First-principles data

Compound  Space group  System  Theory  Result
CuPd2La2  #71  neutral vacant Cu site, supercell of 40 atoms  r2SCAN meta-GGA  density of electronic states g(E) within roughly 0.4 eV on either side of the Fermi level 0.734 states/eV per atom
β-SnLi  -  neutral vacant Sn site (site 1 of 2), supercell of 24 atoms  HSEsol  density of electronic states g(E) within roughly 0.4 eV on either side of the Fermi level 0.278 states/eV per atom
Al4CuNiCo2  #38  neutral vacant Al site (site 2 of 2), supercell of 32 atoms  DFT (PBEsol)  density of electronic states g(E) within roughly 0.4 eV on either side of the Fermi level 0.572 states/eV per atom
LaNiO3  Imma  neutral O vacancy (5-fold site), 40-atom cell  HSE06 hybrid DFT  density of electronic states g(E) within roughly 0.4 eV on either side of the Fermi level 0.041 states/eV per atom; electron spin polarization in an energy window around E_F 88.30 %; M_tot per cell 8 μ_B; largest local spin magnetic moment μ_spin 1.509 μ_B
MgBa3O  #221  neutral vacant Mg site, supercell of 40 atoms  DFT (PBEsol)  density of electronic states g(E) within roughly 0.4 eV on either side of the Fermi level 0.929 states/eV per atom
Sn2InAu4Sb  #25  -  r2SCAN meta-GGA  density of electronic states g(E) within roughly 0.4 eV on either side of the Fermi level 0.405 states/eV per atom
CuAg2SbS4  #121  Te-for-S substitution, 1 of 16 replaced  HSE06 hybrid DFT  density of electronic states g(E) within roughly 0.4 eV on either side of the Fermi level 0.014 states/eV per atom
Sn5CdO6  #6  -  r2SCAN+D3(BJ)  density of electronic states g(E) within roughly 0.4 eV on either side of the Fermi level 0.087 states/eV per atom
InAu2Mg3  #26  Zn-for-In substitution, 1 of 4 replaced  r2SCAN+SOC  density of electronic states g(E) within roughly 0.4 eV on either side of the Fermi level 0.284 states/eV per atom
Ni3Cr3CaSr2P6  #22  -  TM  density of electronic states g(E) within roughly 0.4 eV on either side of the Fermi level 0.654 states/eV per atom
Al7Ag3Y3Ge  #8  closely spaced dopants  N12  density of electronic states g(E) within roughly 0.4 eV on either side of the Fermi level 0.398 states/eV per atom
ZrPdGe  P21/m  neutral Pd-on-Zr antisite (next to 5 Ge, 6 Pd and 4 Zr), 36-atom cell  r2SCAN+SOC  density of electronic states g(E) within roughly 0.4 eV on either side of the Fermi level 0.361 states/eV per atom
Ni2VSi3  #115  -  r2SCAN meta-GGA  density of electronic states g(E) within roughly 0.4 eV on either side of the Fermi level 0.593 states/eV per atom
Al5AsTe3Se  Imm2  -  DFT (PBEsol)  density of electronic states g(E) within roughly 0.4 eV on either side of the Fermi level 0.335 states/eV per atom; maximum phonon frequency at Γ (simulation cell) 270.8 cm⁻¹
Cu2Te  #12  neutral vacant Cu site (9-fold site), supercell of 24 atoms  r2SCAN+D3(BJ)+SOC  density of electronic states g(E) within roughly 0.4 eV on either side of the Fermi level 0.236 states/eV per atom
Al6Cu2RuW  #5  -  HSEsol  density of electronic states g(E) within roughly 0.4 eV on either side of the Fermi level 0.351 states/eV per atom